First-principles data

* a free-standing (010) film of 6 cation layers cut from polar orthorhombic (Pca21) HfO2, polar axis c, with 2 NH3 taken up on each face per 26 Å² cell: r2SCAN+rVV10 (remark: not checked against measurements) mean cation–O bond length for 4-coordinate O at the surface 2.18 Å, average Bader charge on surface O atoms bonded to 4 cations -1.34 e, mean bond distance from surface OH to its 2 neighbouring cations 2.15 Å, average Bader charge per surface OH group with 2 cation neighbors -0.73 e
* single gas-phase pair of neutral Ga and Pb atoms, lowest electronic state found: scalar-relativistic r2SCAN highest occupied molecular orbital energy at a separation of 0.8 Å -2.29 eV, highest occupied molecular orbital energy at a separation of 0.9 Å -5.75 eV, highest occupied molecular orbital energy at a separation of 1 Å -6.40 eV, highest occupied molecular orbital energy at a separation of 1.1 Å -6.14 eV, highest occupied molecular orbital energy at a separation of 1.2 Å -5.82 eV, highest occupied molecular orbital energy at a separation of 1.3 Å -5.57 eV